Calculated properties

Q: What does MS2 give for InAlNAs (space group R3m) (on the lattice of InGaNAs) (remark: doubtful)?
A: The ⟨v_F⟩ is 4.151 10⁵ m/s.

Task: estimate the DFT-r2SCAN result for As7Ga3In4 (space group R3m, rhombohedral) (-3% isotropic strain within the (0001) plane).
Answer: energy relative to the unstrained structure 20.64 meV atom⁻¹ and mean biaxial stress (tension positive) -4.436 GPa

Q: What does DFT-r2SCAN give for ordered InAs0.5P0.5 (space group P-4m2, tetragonal) (+2.4% isotropic strain within the (001) plane)?
A: The volume per atom is 27.6 A^3/atom.

Q: What does DFT-PBEsol give for a two-dimensional crystal of S8Sn2TiZr?
A: The effective mass of electrons is 0.98 m₀.

Task: estimate the PBE+U result for NbNi4O8Sr (space group P4/m, tetragonal).
Answer: largest local magnetic moment (spin contribution) 1.600 μ_B

Q: What does DFT-PBEsol give for a two-dimensional crystal of S2Ta?
A: The softest optical mode frequency at q = 0 (negative if unstable) is 224.4 cm^-1.

Q: What does DFT-PBE give for N6Nb5Zr (space group Cmmm, orthorhombic) (at a pressure of 6 GPa)?
A: The volume per atom is 10.8 A^3/atom.

Q: What does optB88-vdW give for Li2O6TaV (space group R3, rhombohedral) (uniaxially strained by +1% along [0001])?
A: The volume per atom is 10.2 A^3/atom.